First-principles data

* CrMoH2Cl4 [P4/m, #83]: r²SCAN+U calculated density 3.17 g/cm³, energy relative to competing phases 231 meV atom⁻¹
* Ti2IrSi [Fm-3m, #225]: DFT-r2SCAN calculated density 8.76 g/cm³, energy relative to competing phases 396 meV atom⁻¹, E_coh 5.82 eV atom⁻¹, density of states at the Fermi energy 1.16 per eV per atom
* LiCrF4 [I41md, #109]: r²SCAN+U calculated density 3.58 g/cm³, energy relative to competing phases -6 meV atom⁻¹
* Li2LaScO4 [I-4m2, #119]: DFT-r2SCAN calculated density 4.17 g/cm³, energy relative to competing phases 156 meV atom⁻¹